Simulation summary

[DFT (PBEsol)] Al3Sc (Pm-3m), randomly placed Sb atoms on Al sites, 12.0 per 100 lattice sites, or 16% of the Al sites: typical nearest-neighbor distance d(Sb–Sb) = 3.20 Å, typical separation of Sb from its nearest Sc neighbour = 2.90 Å, typical separation of Sb from its nearest Al neighbour = 2.91 Å, typical nearest-neighbor distance d(Sc–Sc) = 4.11 Å, typical separation of Sc from its nearest Al neighbour = 2.88 Å, typical nearest-neighbor distance d(Al–Al) = 2.82 Å